{"formula": "LaPdAs2", "sg": "Cmcm", "xc": "r2SCAN", "real dielectric function ε_1(633 nm)": 3.5, "Im(ε) at 633 nm": 16}
{"formula": "IrZnIn", "sg": "No. 47", "xc": "r2SCAN", "interband ε_2 at 0.5 eV": 3.5, "interband ε_2 at 0.75 eV": 2.1, "interband ε_2 at 1 eV": 3.1, "interband ε_2 at 1.25 eV": 3.4, "interband ε_2 at 1.5 eV": 3.5, "interband ε_2 at 2 eV": 4.1}
{"formula": "La2AgAs", "sg": "Cmcm", "xc": "r2SCAN+rVV10", "La-5d N(E_F) per eV per La atom": 0.74, "La-4f N(E_F) per eV per La atom": 0.059, "Ag-4d N(E_F) per eV per Ag atom": 0.025, "As-4s N(E_F) per eV per As atom": 0.009, "As-4p N(E_F) per eV per As atom": 0.074}
{"formula": "Cs₂La₂PaS₆", "sg": "No. 12", "xc": "r2SCAN+rVV10", "principal EFG component V_zz at the Cs site [×10²¹ V/m²]": -11.0, "cesium electric field gradient (EFG) asymmetry parameter": 0.12, "Cs quadrupolar coupling magnitude [MHz]": 0.909, "highest-frequency Cs NQR line [MHz]": 0.194, "principal EFG component V_zz at the La site [×10²¹ V/m²]": 8.18, "lanthanum electric field gradient (EFG) asymmetry parameter": 0.02}